DFT results

When La4FeNiO8 (space group C2/m, no. 12) is calculated with r²SCAN, the density of states within about 0.4 eV of the Fermi level is 0.136 states/eV per atom, the spin polarisation near the Fermi level is -46.48 % and the largest spin moment on one atom is 3.384 μB.

We ran r²SCAN on a Ni dopant on a Pt site in Pt3In8Ga (space group Pm-3m, no. 221) (1 in 6) and found that its density of states within about 0.4 eV of the Fermi level is 0.327 states/eV per atom.

When S substituting for O (6-fold site) in Sr6NbO8 (space group I4/mmm) (1 in 16) is calculated with GGA-PBEsol, the density of states within about 0.4 eV of the Fermi level is 0.393 states/eV per atom.

We ran AM05 on an As dopant on a P site in Ag2PO4 (space group Fddd, no. 70) (1 in 6) and found that its density of states within about 0.4 eV of the Fermi level is 0.389 states/eV per atom.